Calculated properties

## amorphous In-Zn oxide (In:Zn = 5:1), O atom (neighbours Zn at 1.93 Å (which has 4 O), In at 2.07 Å (6 O), In at 2.10 Å (5 O)), defect-free, quenched sample 6
LAK ΔSCF on r2SCAN geometries results
remark: not checked against measurements; a learned potential made the glass
core-level O 1s binding-energy shift (relative to its element's mean in the defect-free film): -0.22 eV

## amorphous indium-gallium oxide (1:2 In:Ga), O atom (neighbours Ga at 1.78 Å (which has 4 O), In at 2.14 Å (4 O), In at 2.16 Å (6 O); 2.72 Å from the defect) at an O vacancy holding one H (charge -1; as H on metal; the missing O was bonded to 3 Ga; nearest metals Ga at 1.6 Å, In at 2.2 Å, Ga at 2.3 Å, Ga at 2.9 Å and Ga at 3.4 Å)
r2SCAN ΔSCF results
remark: not checked against measurements; a learned potential made the glass; metals trap two of the electrons, and in HSE06 such forms are almost never as stable as charge +1; without the cell's charged background, about 0.2 eV higher per unit of positive charge
core-level O 1s binding-energy shift (relative to its element's mean in the defect-free film): -0.93 eV

## amorphous Al2O3 on bixbyite In2O3(001), O atom (bonded to 1 W at 1.77 Å and 1 In at 2.19 Å with an angle of 147°; bonded to the added W; 0.6 Å into the bixbyite In2O3 from the interface) at W on In's site with added H (charge +3; spin moment 1 μB; at the interface) in a stack
HSE06 ΔSCF results
remark: atoms' shifts narrowly missed their lab check; one small model of the interface; the mean of any spin-split line; includes a wider rearrangement of the stack
core-level O 1s binding-energy shift (relative to the same atom without the defect): 2.02 eV

## α-quartz SiO2 (P3221), Mg on Si's site next to interstitial Cu, charge -1, atom: O with 1 Si at 1.58 Å, 1 Mg at 1.95 Å and 1 Cu at 1.98 Å, 2.0 Å from the defect
PBEsol ΔSCF on r2SCAN geometries results
remark: such values missed their lab check
core-level O 1s binding-energy shift (relative to the perfect crystal): -2.37 eV

## ZrO₂ on SiO₂ (both amorphous), O atom (bonded to 2 Si at 1.62 to 1.63 Å and 1 Zr at 2.73 Å; 3.8 Å from the defect's centre; 0.7 Å into the amorphous SiO2 from the interface) at interstitial H (charge -1; 0.4 Å into the amorphous SiO2 from the interface) in a stack
r2SCAN ΔSCF on HSE06 geometries results
remark: atoms' shifts narrowly missed their lab check; one small model of the interface; includes a wider rearrangement of the stack; includes this model's interface dipole
core-level O 1s binding-energy shift (relative to the mean line inside the amorphous ZrO2 without the defect): 1.64 eV

## TiO₂(001) (anatase, hydroxylated, terminal OH at 4.7 nm⁻²), O atom (bonded to H and O; donating an H bond to O) of intact adsorbed H2O2, areal coverage of 0.78 per square nanometer
HSE06 ΔSCF on r2SCAN+rVV10 geometries results
remark: not checked against measurements; the real surface's full reconstruction is left out; less sure, as electrons probably drifted into a level that the hole pulls down
core-level O 1s binding-energy shift (relative to O bonded to H and O in gaseous H2O2): -1.32 eV

## HfO₂ on In₂O₃ (both amorphous), O atom (bonded to 1 Hf at 2.09 Å and 3 In at 2.22 to 2.39 Å; 2.3 Å from the defect's centre; 2.1 Å into the amorphous In2O3 from the interface) at an O vacancy (charge +2; 2.6 Å into the amorphous In2O3 from the interface) in a stack
PBEsol ΔSCF on HSE06 geometries results
remark: atoms' shifts narrowly missed their lab check; one small model of the interface; includes a wider rearrangement of the stack
core-level O 1s binding-energy shift (relative to the same atom without the defect): 0.25 eV
initial-state part of the O 1s shift (relative to the same atom without the defect): 0.51 eV
final-state (screening) part of the O 1s shift (relative to the same atom without the defect): -0.26 eV

## uncovered (111) face of palladium, O atom (bonded to C, and to Pd of the surface) of intact adsorbed HCOOH, areal coverage of 0.95 per square nanometer
PBEsol ΔSCF on r2SCAN+rVV10 geometries results
remark: not checked against measurements
core-level O 1s binding-energy shift (relative to O bonded to C in gaseous HCOOH, after adding the adsorbate-free surface's work function): -1.66 eV

## monoclinic ZrO₂, Hᵢ-Ca_Zr pair, charge -1, atom: O with 3 Zr at 2.10 to 2.21 Å and 1 Ca at 2.29 Å, 2.3 Å from the defect
HSE06 ΔSCF on r2SCAN geometries results
remark: such values missed their lab check
core-level O 1s binding-energy shift (relative to the same site in the perfect crystal): -0.63 eV
core-level O 1s binding-energy shift (relative to the mean over O's sites in the perfect crystal): -0.38 eV

## monoclinic Ga₂O₃, V_Ga-Hf_Ga pair, charge -2, on the Ga site with 4 O at 1.84 to 1.87 Å, atom: O with 2 Ga at 1.95 to 1.96 Å and 1 Hf at 2.04 Å, 2.0 Å from the defect
PBEsol ΔSCF on r2SCAN geometries results
remark: such values missed their lab check
core-level O 1s binding-energy shift (relative to the same site in the perfect crystal): -1.15 eV
core-level O 1s binding-energy shift (relative to the mean over O's sites in the perfect crystal): -1.37 eV

## uncovered (110) face of molybdenum, O atom (in C11H10Co2O5; bonded to C, and to 2 Mo of the surface) of the adsorbed product of the step CCTBA → CO* + C11H10Co2O5* (CCTBA dissociates at its Co-C bond), areal coverage of 0.89 per square nanometer
RPBE ΔSCF on r2SCAN+rVV10 geometries results
remark: not checked against measurements; the product may have lower forms
core-level O 1s binding-energy shift (relative to O bonded to C in gaseous CCTBA, after adding the adsorbate-free surface's work function): -3.55 eV

## cubic Y₂O₃, V_O-Si_Y pair, charge -1, on the Y site with 6 O at 2.25 to 2.33 Å, atom: O with 1 Si at 1.73 Å and 3 Y at 2.38 to 2.42 Å, 1.7 Å from the defect
r2SCAN ΔSCF results
remark: such values missed their lab check
core-level O 1s binding-energy shift (relative to the perfect crystal): 0.59 eV
initial-state part of the O 1s shift (relative to the perfect crystal): 0.62 eV
final-state (screening) part of the O 1s shift (relative to the perfect crystal): -0.03 eV

## amorphous gallium-zinc oxide (2:1 Ga:Zn), O atom (of a hydroxyl; neighbours Ga at 1.88 Å (which has 4 O), Ga at 1.89 Å (4 O); H at 0.998 Å; 1.0 Å from the defect) at an O vacancy holding two H (charge +2; as one H on metal and a hydroxyl; the missing O was bonded to 2 Ga and 2 Zn; nearest metals Ga at 1.9 Å, Zn at 1.9 Å, Ga at 2.4 Å, Zn at 2.5 Å and Zn at 3.3 Å)
r2SCAN ΔSCF results
remark: a learned potential made the glass; without the cell's charged background, about 0.2 eV higher per unit of positive charge
core-level O 1s binding-energy shift (relative to its element's mean in the defect-free film): 1.79 eV

## uncovered (111) face of platinum, O atom (bonded to Mo) of intact adsorbed MoO2Cl2, areal coverage of 0.94 per square nanometer
PBEsol ΔSCF on r2SCAN+rVV10 geometries results
remark: not checked against measurements; partly dissociated, with a bond stretched by over 18%
core-level O 1s binding-energy shift (relative to O bonded to Mo in gaseous MoO2Cl2, after adding the adsorbate-free surface's work function): -2.94 eV

## amorphous In-Ga-Zn oxide (In:Ga:Zn = 1:4:1), O atom (neighbours Ga at 1.93 Å (which has 4 O), Ga at 1.94 Å (4 O), In at 2.33 Å (5 O), In at 2.41 Å (5 O); 2.8 Å from the defect) at an O vacancy (charge +2; the missing O was bonded to 3 Ga; nearest metals Ga at 1.7 Å, Ga at 2.3 Å, Ga at 2.3 Å, Ga at 3.4 Å and Ga at 3.6 Å)
r2SCAN ΔSCF results
remark: not checked against measurements; a learned potential made the glass; without the cell's charged background, about 0.2 eV higher per unit of positive charge
core-level O 1s binding-energy shift (relative to its element's mean in the defect-free film): 0.68 eV

## α-SnO (#129), In_Sn-In_Sn pair, charge 0, atom: O with 3 Sn at 2.18 to 2.20 Å and 1 In at 2.30 Å, 2.3 Å from the defect
HSE06 ΔSCF on r2SCAN geometries results
remark: such values missed their lab check; less sure, as charge may have moved towards the hole
core-level O 1s binding-energy shift (relative to the perfect crystal): -0.08 eV

## amorphous indium-zinc oxide (2:1 In:Zn), O atom (of a hydroxyl; neighbours Zn at 1.96 Å (which has 4 O), In at 2.18 Å (6 O); H at 0.979 Å; 0.98 Å from the defect) at interstitial H (charge +1; as a hydroxyl; nearest metals Zn at 2.4 Å, Zn at 2.5 Å, In at 2.6 Å, Zn at 2.6 Å and Zn at 3.0 Å)
HSE06 ΔSCF on r2SCAN geometries results
remark: a learned potential made the glass; without the cell's charged background, about 0.2 eV higher per unit of positive charge
core-level O 1s binding-energy shift (relative to its element's mean in the defect-free film): 1.48 eV

## amorphous SiO2 on amorphous InGaZnO4 (model 2), O atom (bonded to 1 O at 1.44 Å, 1 Ga at 1.92 Å and 1 In at 2.34 Å; 3.2 Å from the defect's centre; 2.3 Å into the amorphous InGaZnO4 from the interface) at a Ga vacancy with added H (charge 0; 1.3 Å into the amorphous InGaZnO4 from the interface) in a stack
PBEsol ΔSCF on HSE06 geometries results
remark: atoms' shifts narrowly missed their lab check; one small model of the interface; includes a wider rearrangement of the stack; atoms move off their sites
core-level O 1s binding-energy shift (relative to the same atom without the defect): 1.03 eV
initial-state part of the O 1s shift (relative to the same atom without the defect): 0.76 eV
final-state (screening) part of the O 1s shift (relative to the same atom without the defect): 0.27 eV

## argutite (GeO₂), Si_Ge-Al_Ge pair, charge -1, atom: O with 1 Si at 1.76 Å, 1 Ge at 1.88 Å and 1 Al at 1.89 Å, 1.8 Å from the defect
HSE06 ΔSCF on r2SCAN geometries results
remark: such values missed their lab check
core-level O 1s binding-energy shift (relative to the perfect crystal): -0.66 eV

## amorphous Al2O3 on amorphous InGaZnO4, O atom (bonded to 3 Al at 1.75 to 1.84 Å; 3.0 Å from the defect's centre; 2.8 Å into the amorphous Al2O3 from the interface) at an O vacancy with 2 N in place of 2 O beside it (charge +6; 0.1 Å into the amorphous Al2O3 from the interface) in a stack
PBEsol ΔSCF on HSE06 geometries results
remark: atoms' shifts narrowly missed their lab check; one small model of the interface; includes a wider rearrangement of the stack; an unsure alignment; atoms move off their sites
core-level O 1s binding-energy shift (relative to the same atom without the defect): 2.12 eV
initial-state part of the O 1s shift (relative to the same atom without the defect): 2.11 eV
final-state (screening) part of the O 1s shift (relative to the same atom without the defect): 0.01 eV

## amorphous In-Ga-Zn oxide (In:Ga:Zn = 1:3:2), O atom (neighbours Ga at 1.90 Å (which has 4 O), Zn at 2.10 Å (4 O), In at 2.22 Å (5 O), In at 2.26 Å (6 O); 2.76 Å from the defect) at an O vacancy (charge +2; the missing O was bonded to 2 In, 1 Ga and 1 Zn; nearest metals Zn at 2.2 Å, In at 2.3 Å, In at 2.3 Å, Ga at 2.9 Å and Ga at 3.2 Å)
r2SCAN ΔSCF results
remark: not checked against measurements; a learned potential made the glass; without the cell's charged background, about 0.2 eV higher per unit of positive charge
core-level O 1s binding-energy shift (relative to its element's mean in the defect-free film): 0.06 eV

## non-crystalline In–Ga–Zn oxide with [In]:[Ga]:[Zn] = 2:1:3, O atom (neighbours Zn at 1.91 Å (which has 4 O), Ga at 1.91 Å (4 O), Zn at 1.96 Å (4 O), In at 2.26 Å (6 O); 2.78 Å from the defect) at an O vacancy (charge 0; the missing O was bonded to 2 In and 1 Zn; nearest metals In at 2.0 Å, Zn at 2.3 Å, In at 2.6 Å, Zn at 2.6 Å and In at 3.0 Å)
HSE06 ΔSCF on r2SCAN geometries results
remark: not checked against measurements; a learned potential made the glass; it may ionize in a larger cell
core-level O 1s binding-energy shift (relative to its element's mean in the defect-free film): 0.60 eV

## amorphous HfO2 on monolayer WS2, O atom (bonded to 2 Hf at 1.92 to 1.98 Å with an angle of 116°; 2.4 Å from the defect's centre; 1.2 Å into the amorphous HfO2 from the interface) at an O vacancy (charge +1; spin moment 1 μB; 3.2 Å into the amorphous HfO2 from the interface) in a stack
HSE06 ΔSCF on HSE06+D3(BJ) geometries results
remark: atoms' shifts narrowly missed their lab check; one small model of the interface; the mean of any spin-split line
core-level O 1s binding-energy shift (relative to the same atom without the defect): 0.59 eV

## amorphous gallium-zinc oxide (1:2 Ga:Zn), O atom (neighbours Zn at 1.93 Å (which has 3 O), Zn at 1.95 Å (4 O), Zn at 1.98 Å (5 O), Zn at 2.01 Å (4 O); 2.67 Å from the defect) at an O vacancy holding one H (charge -1; as H on metal; the missing O was bonded to 1 Ga and 3 Zn; nearest metals Zn at 1.8 Å, Zn at 1.9 Å, Ga at 2.3 Å, Zn at 2.4 Å and Zn at 3.3 Å)
LAK ΔSCF on r2SCAN geometries results
remark: not checked against measurements; a learned potential made the glass; metals trap two of the electrons, and in HSE06 such forms are almost never as stable as charge +1; includes a lasting rearrangement of the glass; without the cell's charged background, about 0.2 eV higher per unit of positive charge
core-level O 1s binding-energy shift (relative to its element's mean in the defect-free film): -0.56 eV

## amorphous Ga-Zn oxide (Ga:Zn = 1:5), O atom (of a hydroxyl; neighbours Zn at 2.01 Å (which has 4 O), Zn at 2.01 Å (4 O), Zn at 2.04 Å (4 O); H at 0.977 Å; 0.98 Å from the defect) at interstitial H (charge +1; as a hydroxyl; nearest metals Zn at 2.4 Å, Zn at 2.5 Å, Zn at 2.6 Å, Zn at 2.6 Å and Ga at 2.8 Å)
r2SCAN ΔSCF results
remark: a learned potential made the glass; without the cell's charged background, about 0.2 eV higher per unit of positive charge
core-level O 1s binding-energy shift (relative to its element's mean in the defect-free film): 1.56 eV

## (001)-oriented monoclinic HfO₂ on amorphous SiO₂, O atom (bonded to 1 Si at 1.62 Å and 2 Hf at 2.08 to 2.48 Å; 2.8 Å from the defect's centre; 0.2 Å into the monoclinic HfO2 from the interface) at an O vacancy (charge 0; 0.6 Å into the amorphous SiO2 from the interface) in a stack
HSE06 ΔSCF results
remark: atoms' shifts narrowly missed their lab check; one small model of the interface
core-level O 1s binding-energy shift (relative to the same atom without the defect): -0.06 eV

## orthorhombic Hf₀.₅Zr₀.₅O₂ thin film between (111)-oriented TiN electrodes, O atom (bonded to 1 Zr at 2.02 Å and 3 Ti at 2.07 to 2.12 Å; 2.9 Å from the defect's centre; 1.1 Å outside the electrode's outer plane that the polarization points towards) at Cl on O's site (1.6 Å into the orthorhombic Hf0.5Zr0.5O2 from the electrode's outer plane that the polarization points towards) in a stack
PBEsol ΔSCF on r2SCAN geometries results
remark: atoms' shifts narrowly missed their lab check; one small model of the interface; includes a wider rearrangement of the stack; atoms move off their sites; the stack's own moments are left out; the shift's zero is unsure by a few tenths of an eV
core-level O 1s binding-energy shift (relative to the mean line 3 to 5.5 Å from the metal in the orthorhombic Hf0.5Zr0.5O2 without the defect): -0.27 eV
initial-state part of the O 1s shift (relative to the mean line 3 to 5.5 Å from the metal in the orthorhombic Hf0.5Zr0.5O2 without the defect): 0.10 eV
final-state (screening) part of the O 1s shift (relative to the mean line 3 to 5.5 Å from the metal in the orthorhombic Hf0.5Zr0.5O2 without the defect): -0.37 eV

## amorphous InGaZnO₄ generated with a cooling rate of 3 K/ps, O atom (neighbours Zn at 1.96 Å (which has 5 O), Zn at 1.99 Å (4 O), Zn at 2.00 Å (4 O), In at 2.21 Å (6 O)), quenched sample no. 6, free of defects
LAK ΔSCF on r2SCAN geometries results
remark: not checked against measurements; a learned potential made the glass
core-level O 1s binding-energy shift (relative to its element's mean in the defect-free film): -0.41 eV

## Al₂O₃ (amorphous, 7.2 surface OH per nm²), O atom (bonded to C and Ti, and to Al of the surface; O-C 1.44 Å, O-Ti 1.99 Å, O-surface Al 1.89 Å) of intact adsorbed Ti(OiPr)4, areal coverage of 0.45 per square nanometer
PBEsol ΔSCF on r2SCAN+rVV10 geometries results
remark: not checked against measurements; one small patch, and a learned potential made the glass; the surface is metastable, as it has a lower form; a bond of the surface opens
core-level O 1s binding-energy shift (relative to O bonded to C and Ti in gaseous Ti(OiPr)4): 0.42 eV

## hydroxylated h-La₂O₃(0001) with 10.0 OH nm⁻², O atom (in C5H7O2; bonded to C, and to 2 La of the surface) of reacted acetylacetone (enol) (split into C5H7O2 (on La) and H (on O)), areal coverage of 0.83 per square nanometer
HSE06 ΔSCF on r2SCAN+rVV10 geometries results
remark: not checked against measurements; one of several forms of this termination; the surface is metastable, as it has a lower form; other products may be lower; a little less sure, as it converged slowly
core-level O 1s binding-energy shift (relative to O bonded to C in gaseous Hacac): -1.91 eV

## monoclinic HfO₂ (#14), V_O-Ca_Hf pair, charge 0, on the O site with 3 Hf at 2.04 to 2.14 Å, atom: O with 2 Hf at 1.97 to 2.06 Å and 1 Ca at 2.19 Å, 2.2 Å from the defect
HSE06 ΔSCF on r2SCAN geometries results
remark: such values missed their lab check
core-level O 1s binding-energy shift (relative to the same site in the perfect crystal): -0.68 eV
core-level O 1s binding-energy shift (relative to the mean over O's sites in the perfect crystal): -0.94 eV

## amorphous In-Zn oxide (In:Zn = 1:5), O atom (neighbours Zn at 1.90 Å (which has 4 O), Zn at 1.96 Å (4 O), Zn at 1.98 Å (3 O), Zn at 2.01 Å (4 O); H at 2.27 Å; 2.27 Å from the defect) at interstitial H (charge -1; as H on metal; nearest metals Zn at 1.6 Å, Zn at 1.7 Å, Zn at 2.4 Å, Zn at 2.5 Å and In at 3.1 Å)
LAK ΔSCF on r2SCAN geometries results
remark: not checked against measurements; a learned potential made the glass; usually not the lowest form at this charge; without the cell's charged background, about 0.2 eV higher per unit of positive charge
core-level O 1s binding-energy shift (relative to its element's mean in the defect-free film): 0.11 eV